Relaxed structures from a DFT study of CH3NC(CH2)NCH2 adsorbed on Al/Cu-terminated θ-CuAl2(101)

They can include metastable forms and reference structures, such as a clean host or a free molecule. Learned potentials proposed many of the starting structures, and made any amorphous part.

A slab (Al48C4Cu24H7N2), relaxed in rev-vdW-DF2 with the first 30 atoms held:
85
Lattice="12.0884 0 0 -3.0221 11.6434 0 0 0 22.5" pbc="T T F"
Al 3.979 2.763 6
Al 10.023 2.763 6
Al 0.957 6.644 6
Al 7.001 6.644 6
Al -2.065 10.525 6
Al 3.979 10.525 6
Cu 0 1.254 6.348
Cu 6.044 1.254 6.348
Cu 3.022 5.135 6.348
Cu 9.066 5.135 6.348
Cu 0 9.016 6.348
Cu 6.044 9.016 6.348
Al 0.957 3.626 6.696
Al 7.001 3.626 6.696
Al 3.979 7.507 6.696
Al 10.023 7.507 6.696
Al 0.957 11.388 6.696
Al 7.001 11.388 6.696
Al 2.065 1.235 7.896
Al 8.11 1.235 7.896
Al -0.957 5.116 7.896
Al 5.088 5.116 7.896
Al 2.065 8.997 7.896
Al 8.11 8.997 7.896
Cu 3.022 3.607 8.244
Cu 9.066 3.607 8.244
Cu 0 7.488 8.244
Cu 6.044 7.488 8.244
Cu 3.022 11.369 8.244
Cu 9.066 11.369 8.244
Al 5.064 2.074 8.619
Al 11.109 2.087 8.593
Al 2.035 5.954 8.584
Al 8.085 5.953 8.582
Al -0.996 9.843 8.585
Al 5.086 9.845 8.604
Al 0.97 3.572 9.744
Al 6.997 3.59 9.726
Al 3.974 7.446 9.745
Al 10.047 7.419 9.711
Al 7.024 11.367 9.745
Al 0.954 11.316 9.753
Cu -0.022 5.904 10.139
Cu 6.008 5.923 10.116
Cu 2.994 9.797 10.131
Cu 2.986 2.035 10.155
Cu 9.045 2.05 10.165
Cu 9.044 9.808 10.174
Al 6.975 0.522 10.506
Al 10.042 4.318 10.535
Al 3.956 4.392 10.494
Al 0.957 8.238 10.495
Al 7.018 8.204 10.504
Al 0.857 0.538 10.569
Al 5.018 9.68 11.623
Al -0.989 9.756 11.592
Al 5.059 2.051 11.694
Al 8.03 5.831 11.661
Al 2.007 5.875 11.664
Cu 8.97 0.29 11.95
Al 11.032 2.018 11.851
Cu 9.107 8.097 11.937
Cu 3.044 0.43 12.019
Cu 0.037 4.309 12.034
Cu 5.989 4.349 12.008
Cu 3.006 8.181 12.027
Al 1.671 2.535 12.339
Al 7.897 2.908 12.288
Al -1.348 6.359 12.343
Al 4.679 6.435 12.334
Al 1.645 10.268 12.333
Al 7.76 10.266 12.274
N 10.015 1.321 13.369
C 9.013 2.301 13.861
N 8.273 11.049 13.873
H 9.493 3.185 14.324
H 9.595 9.466 14.271
C 10.741 0.582 14.358
H 8.375 1.83 14.628
C 9.192 10.36 14.773
H -2.052 11.013 15.056
C 10.899 1.05 15.623
H 8.686 10.022 15.695
H 10.483 2.009 15.916
H 11.455 0.494 16.372

A slab (Al48C4Cu24H7N2), relaxed in rev-vdW-DF2 with the first 30 atoms held:
85
Lattice="12.0884 0 0 -3.0221 11.6434 0 0 0 22.5" pbc="T T F"
Al 3.979 2.763 6
Al 10.023 2.763 6
Al 0.957 6.644 6
Al 7.001 6.644 6
Al -2.065 10.525 6
Al 3.979 10.525 6
Cu 0 1.254 6.348
Cu 6.044 1.254 6.348
Cu 3.022 5.135 6.348
Cu 9.066 5.135 6.348
Cu 0 9.016 6.348
Cu 6.044 9.016 6.348
Al 0.957 3.626 6.696
Al 7.001 3.626 6.696
Al 3.979 7.507 6.696
Al 10.023 7.507 6.696
Al 0.957 11.388 6.696
Al 7.001 11.388 6.696
Al 2.065 1.235 7.896
Al 8.11 1.235 7.896
Al -0.957 5.116 7.896
Al 5.088 5.116 7.896
Al 2.065 8.997 7.896
Al 8.11 8.997 7.896
Cu 3.022 3.607 8.244
Cu 9.066 3.607 8.244
Cu 0 7.488 8.244
Cu 6.044 7.488 8.244
Cu 3.022 11.369 8.244
Cu 9.066 11.369 8.244
Al 5.058 2.066 8.614
Al 11.112 2.094 8.579
Al 2.046 5.971 8.569
Al 8.085 5.952 8.585
Al -0.988 9.844 8.579
Al 5.087 9.843 8.608
Al 0.99 3.579 9.746
Al 6.977 3.58 9.742
Al 10.052 7.431 9.722
Al 7.031 11.357 9.736
Al 3.984 7.434 9.752
Al 0.96 11.314 9.766
Cu 8.993 2.058 10.142
Cu -0.006 5.912 10.124
Cu 6.019 5.911 10.129
Cu 3.008 9.797 10.133
Cu 2.994 2.04 10.179
Cu 9.041 9.812 10.185
Al 6.972 0.526 10.533
Al 3.985 4.375 10.513
Al 10.022 4.393 10.483
Al 0.984 8.233 10.492
Al 7.029 8.183 10.494
Al 0.911 0.523 10.55
Al 11.021 2.074 11.535
Al -0.968 9.736 11.565
Al 5.021 9.687 11.638
Al 5.064 2.038 11.71
Al 8.03 5.846 11.7
Al 2.025 5.87 11.657
Cu 9.013 0.295 11.947
Cu 3.033 0.443 12.031
Cu 0.09 4.288 11.981
Cu 6.03 4.326 12.043
Cu 9.115 8.098 11.954
Cu 3.023 8.181 12.034
Al 8.036 2.999 12.338
Al -1.311 6.358 12.338
Al 4.692 6.419 12.342
Al 7.68 10.178 12.302
Al 1.658 10.282 12.334
Al 1.355 2.244 12.711
N 10.207 1.361 13.191
C 9.297 2.362 13.826
N 8.373 11.095 13.845
C 11.258 0.784 13.941
H 9.846 3.233 14.23
H -1.658 10.791 14.363
C 0.155 1.641 14.529
H 9.365 9.371 14.517
H 8.741 1.891 14.655
C -2.671 10.461 14.655
H -0.204 2.634 14.818
H 0.836 1.204 15.262
H 9.263 10.688 15.722

A slab (Al48C4Cu24H7N2), relaxed in rev-vdW-DF2 with the first 30 atoms held:
85
Lattice="12.0884 0 0 -3.0221 11.6434 0 0 0 22.5" pbc="T T F"
Al 3.979 2.763 6
Al 10.023 2.763 6
Al 0.957 6.644 6
Al 7.001 6.644 6
Al -2.065 10.525 6
Al 3.979 10.525 6
Cu 0 1.254 6.348
Cu 6.044 1.254 6.348
Cu 3.022 5.135 6.348
Cu 9.066 5.135 6.348
Cu 0 9.016 6.348
Cu 6.044 9.016 6.348
Al 0.957 3.626 6.696
Al 7.001 3.626 6.696
Al 3.979 7.507 6.696
Al 10.023 7.507 6.696
Al 0.957 11.388 6.696
Al 7.001 11.388 6.696
Al 2.065 1.235 7.896
Al 8.11 1.235 7.896
Al -0.957 5.116 7.896
Al 5.088 5.116 7.896
Al 2.065 8.997 7.896
Al 8.11 8.997 7.896
Cu 3.022 3.607 8.244
Cu 9.066 3.607 8.244
Cu 0 7.488 8.244
Cu 6.044 7.488 8.244
Cu 3.022 11.369 8.244
Cu 9.066 11.369 8.244
Al 5.063 2.074 8.574
Al 11.106 2.075 8.586
Al 2.071 5.976 8.61
Al 8.075 5.96 8.587
Al -0.984 9.831 8.622
Al 5.061 9.839 8.598
Al 7.022 3.541 9.716
Al 7.012 11.332 9.739
Al 0.956 11.356 9.731
Al 0.956 3.569 9.754
Al 10.016 7.435 9.754
Al 4.003 7.487 9.786
Cu 2.983 2.045 10.123
Cu 9.049 2.021 10.139
Cu -0.034 5.913 10.129
Cu 9.028 9.794 10.148
Cu 6.033 5.919 10.151
Cu 2.999 9.823 10.179
Al 7.028 0.436 10.541
Al 0.935 0.504 10.493
Al 4.008 4.318 10.49
Al 10.015 4.361 10.502
Al 0.884 8.302 10.5
Al 6.909 8.294 10.547
Al 5.027 1.942 11.618
Al 1.98 5.834 11.62
Al 8.056 5.856 11.637
Al 11.071 1.991 11.664
Al -1.006 9.813 11.712
Al 4.992 9.765 11.847
Cu 2.994 0.447 11.992
Cu 9.098 0.417 12.036
Cu 6.084 4.22 11.958
Cu -0.01 4.297 12.027
Cu 2.802 8.146 11.991
Cu 9.072 8.183 12.023
Al 4.698 6.313 12.234
Al 1.641 2.518 12.34
Al 7.721 2.483 12.336
Al -1.379 6.386 12.333
Al 7.735 10.311 12.321
Al 1.856 10.587 12.352
N 4.161 8.838 13.359
C 4.873 7.601 13.779
H 5.932 7.787 14.045
N 2.719 10.589 13.994
C 3.714 9.714 14.4
H 4.521 0.558 14.562
H 4.372 7.173 14.664
C 2.301 11.578 14.984
H 6.162 0.594 15.271
C 4.279 9.693 15.635
H 5.094 9.01 15.858
H 1.91 11.095 15.896
H 3.957 10.363 16.425

A slab (Al48C4Cu24H7N2), relaxed in rev-vdW-DF2 with the first 30 atoms held:
85
Lattice="12.0884 0 0 -3.0221 11.6434 0 0 0 22.5" pbc="T T F"
Al 3.979 2.763 6
Al 10.023 2.763 6
Al 0.957 6.644 6
Al 7.001 6.644 6
Al -2.065 10.525 6
Al 3.979 10.525 6
Cu 0 1.254 6.348
Cu 6.044 1.254 6.348
Cu 3.022 5.135 6.348
Cu 9.066 5.135 6.348
Cu 0 9.016 6.348
Cu 6.044 9.016 6.348
Al 0.957 3.626 6.696
Al 7.001 3.626 6.696
Al 3.979 7.507 6.696
Al 10.023 7.507 6.696
Al 0.957 11.388 6.696
Al 7.001 11.388 6.696
Al 2.065 1.235 7.896
Al 8.11 1.235 7.896
Al -0.957 5.116 7.896
Al 5.088 5.116 7.896
Al 2.065 8.997 7.896
Al 8.11 8.997 7.896
Cu 3.022 3.607 8.244
Cu 9.066 3.607 8.244
Cu 0 7.488 8.244
Cu 6.044 7.488 8.244
Cu 3.022 11.369 8.244
Cu 9.066 11.369 8.244
Al 5.097 2.107 8.587
Al 11.1 2.082 8.59
Al 2.055 5.968 8.615
Al 8.064 5.957 8.605
Al -0.981 9.842 8.574
Al 5.073 9.829 8.58
Al 0.953 3.562 9.748
Al 10.03 7.459 9.723
Al 0.947 11.33 9.726
Al 7.023 11.312 9.715
Al 6.993 3.618 9.826
Al 4.001 7.456 9.766
Cu 2.99 2.047 10.13
Cu -0.025 5.924 10.136
Cu 3 9.798 10.117
Cu 9.066 9.814 10.123
Cu 9.055 2.075 10.171
Cu 6.067 5.927 10.285
Al 3.852 4.476 10.426
Al 7.087 0.404 10.463
Al 0.954 0.505 10.497
Al 7.081 8.202 10.536
Al 0.962 8.279 10.493
Al 9.916 4.464 10.603
Al 5.032 1.828 11.52
Al 11.096 2.016 11.619
Al 5.058 9.742 11.636
Al -0.967 9.798 11.64
Al 2.042 5.973 11.741
Cu 3.012 0.434 12.026
Cu 9.139 0.364 11.96
Cu 5.655 4.165 11.998
Cu 0.039 4.336 12.02
Al 8.138 5.997 12.016
Cu 3.016 8.243 12.024
Cu 9.183 8.269 12.018
Al 7.706 2.413 12.243
Al 1.656 2.524 12.342
Al -1.212 6.543 12.303
Al 1.697 10.349 12.327
Al 7.791 10.312 12.335
Al 5.056 6.945 12.383
N 7.905 3.48 13.729
N 7.294 5.761 13.764
C 6.91 4.466 13.918
C 6.305 6.786 14.023
C 5.571 4.055 14.118
H 6.808 7.76 14.126
H 9.707 4.45 14.391
H 4.812 4.774 14.425
H 9.698 2.67 14.451
H 5.404 3.031 14.454
C 9.078 3.567 14.6
H 5.731 6.589 14.943
H 8.772 3.601 15.661

A slab (Al48C4Cu24H7N2), relaxed in rev-vdW-DF2 with the first 30 atoms held:
85
Lattice="12.0884 0 0 -3.0221 11.6434 0 0 0 22.5" pbc="T T F"
Al 3.979 2.763 6
Al 10.023 2.763 6
Al 0.957 6.644 6
Al 7.001 6.644 6
Al -2.065 10.525 6
Al 3.979 10.525 6
Cu 0 1.254 6.348
Cu 6.044 1.254 6.348
Cu 3.022 5.135 6.348
Cu 9.066 5.135 6.348
Cu 0 9.016 6.348
Cu 6.044 9.016 6.348
Al 0.957 3.626 6.696
Al 7.001 3.626 6.696
Al 3.979 7.507 6.696
Al 10.023 7.507 6.696
Al 0.957 11.388 6.696
Al 7.001 11.388 6.696
Al 2.065 1.235 7.896
Al 8.11 1.235 7.896
Al -0.957 5.116 7.896
Al 5.088 5.116 7.896
Al 2.065 8.997 7.896
Al 8.11 8.997 7.896
Cu 3.022 3.607 8.244
Cu 9.066 3.607 8.244
Cu 0 7.488 8.244
Cu 6.044 7.488 8.244
Cu 3.022 11.369 8.244
Cu 9.066 11.369 8.244
Al 5.044 2.064 8.614
Al 11.11 2.088 8.573
Al 2.039 5.959 8.594
Al 8.113 5.968 8.631
Al -0.989 9.838 8.561
Al 5.09 9.834 8.621
Al 0.97 3.553 9.722
Al 7.006 11.382 9.741
Al 6.993 3.568 9.751
Al 3.984 7.436 9.755
Al 10.053 7.474 9.791
Al 0.94 11.321 9.757
Cu 9.015 2.061 10.126
Cu 6.015 5.912 10.144
Cu 3.024 9.793 10.103
Cu 9.013 9.834 10.143
Cu 2.994 1.978 10.193
Cu -0.01 5.923 10.151
Al 0.969 0.459 10.544
Al 6.96 0.522 10.493
Al 3.973 4.339 10.512
Al 10.015 4.381 10.512
Al 1.008 8.245 10.499
Al 6.928 8.297 10.518
Al -0.93 9.729 11.48
Al 11.064 1.993 11.605
Al 2.018 5.846 11.665
Al 8.046 5.87 11.659
Al 5.025 9.826 11.734
Al 4.987 1.954 11.751
Cu 9.026 0.468 11.998
Cu -0.004 4.286 11.99
Cu 6.034 4.286 12.032
Cu 3.059 8.196 12.036
Cu 8.879 8.185 11.989
Al 1.909 10.478 12.246
Cu 2.944 0.37 12.313
Al 7.7 2.54 12.349
Al 1.69 2.599 12.285
Al -1.254 6.447 12.314
Al 4.677 6.383 12.335
Al 7.768 10.48 12.331
N -1.764 9.069 13.125
C -1.041 7.91 13.738
C -1.959 10.267 13.871
N 8.87 10.752 13.873
H 0.021 8.132 13.957
C -0.829 10.977 14.335
H 0.084 1.167 14.401
H 0.068 10.392 14.541
C 11.624 0.264 14.729
H 10.55 0.494 14.693
H -1.539 7.618 14.679
H 2.052 0.186 14.999
H 11.91 0.041 15.769
